We ran HSE06 on the barium copper gallium germanide BaCuGaGe2 (#119) and found that its density of states within about 0.2 eV of the Fermi level is 0.201 states/eV per atom. When the potassium beryllium arsenide KBeAs (#187) is calculated with PET-MAD-S 1.6+D3(BJ) (machine-learned potential) (remark: without LO-TO splitting), the top optical phonon is 549 cm⁻¹. When the Mg-Mo-Au compound MgMo2Au3 (#123) is calculated with r2SCAN+SOC, the density of states within about 0.2 eV of the Fermi level is 0.619 states/eV per atom. We ran r2SCAN on K2FeGeTe4 (I-42m) (+0.5% uniaxial strain along [001]) and found that its lowest optical phonon at the zone centre (negative if imaginary) is -292.8 cm⁻¹.